SevenNet-0 (machine-learned potential) run on hexagonal La2O3 in P-3m1, neutral O vacancy (6-fold site), 30-atom cell, La-rich finished: defect formation energy = 0.20 eV